formula, case, functional, remark, "Cu 2p3/2 BE (vs. EF, one-point calibration to experiment) [eV]", Cu 2p3/2 relative binding energy (substrate line set to zero) [eV], Cu 2p3/2 initial-state shift vs. the substrate line [eV], Cu 2p3/2 core-level shift from the substrate line (final-state part only) [eV]
adsorbate-free Cu (111) facet, "surface Cu atom (bonded to 9 Cu, and to O of the adsorbate; 0.1 Å above the adsorbate-free surface's top heavy atom; one of 2 alike) beside reacted WO2Cl2 (split into ClO2W (on Cu) and Cl (on Cu)), at a coverage of 1.14/nm²", r2SCAN ΔSCF on r2SCAN+rVV10 geometries, "its lab check passed, but had no case like this; other products may be lower", 932.65, -0.15, -0.11, -0.04